Simulation summary

CuIrMo2 (space group Pmm2) by DFT (LDA) -> energy of formation -0.1 eV per atom
SeSnTeZn (space group P3m1) by DFT-PBEsol -> density 5.202 g/cm³, mean distance to the nearest neighbour 2.642 Å, lattice constant a 4.045 Å, lattice constant c 8.801 Å, mean distance from the Sn site to its 4 nearest neighbours 3.091 Å
IGZO (InGaZnO4) (space group R3m) by r2SCAN+rVV10 -> volume 12 Å³ per atom
Cs2Pb2Br5I (space group Cmmm) by PET-OMat-S (machine-learned potential) -> volume 45 Å³ per atom
MoO6Re (space group Cmmm), +0.75% (100) biaxial strain by DFT-PBE -> volume 15 Å³ per atom
AlN6Sc5 (space group C2/m) by DFT-PBE -> lattice constant a 13.74 Å, lattice constant b 3.148 Å, lattice constant c 6.285 Å, density 4.213 g/cm³, mean distance to the nearest neighbour 2.192 Å, β of the conventional cell 103.2 °
C2ISc3 (space group P-3m1) by PW91 -> hole mass (harmonic mean over directions) 0.371 m_e
aluminum tantalate (AlTaO4) (space group P-4m2), under 16 GPa pressure by AM05 (remark: doubtful) -> hole mass (harmonic mean over directions) 1.101 m_e
hexagonal close-packed iridium, +2% (0001) biaxial strain by GFN1-xTB (tight binding) -> lowest optical phonon at the zone centre (negative if imaginary) 68.36 cm⁻¹
Ge5Si7 (space group P3m1), +2% [1-100] uniaxial strain, lateral dimensions fixed by DFT-HSE06 -> theoretical band gap 0.7 eV
C4Cr3Nb (space group C2/m), treated as non-magnetic by rev-vdW-DF2 (remark: doubtful: it includes the strain energy of another functional's geometry) -> energy relative to the ferromagnetic start 35.30 meV per Cr atom
C2NbV (space group P4/mmm) by DFT-PBE -> density 6.789 g/cm³, mean distance to the nearest neighbour 2.167 Å, lattice constant a 3.078 Å, lattice constant c 4.334 Å, mean distance from the V site to its 6 nearest neighbours 2.173 Å
Mo2W5 (space group I4/mmm) by PET-MAD-S 1.6 (machine-learned potential) -> volume 16 Å³ per atom
Li2O4RhSc (space group P-3m1), under 7.5 GPa pressure by rev-vdW-DF2 -> theoretical band gap 1.0 eV
HfO6Pb2Ta (space group P4/mmm), -0.5% (001) biaxial strain by PET-OMAD-S (machine-learned potential) -> energy relative to the unstrained cell 0.819 meV/atom, mean in-plane stress, positive in tension -1.965 GPa
Fe2O5Sr3 (space group Immm), +1% (001) biaxial strain by DFT-PBEsol -> volume 14 Å³ per atom